Calculated properties

FeGeSi (space group Cmmm), -3% biaxial strain in the (001) plane
functional: DFT (PBEsol)
lattice constant a: 4.652 Å
lattice constant b: 7.800 Å
lattice constant c: 8.221 Å
density: 6.973 g/cm³
mean distance to the nearest neighbour: 2.391 Å
shortest distance from Fe to its first shell of neighbours: 2.326 Å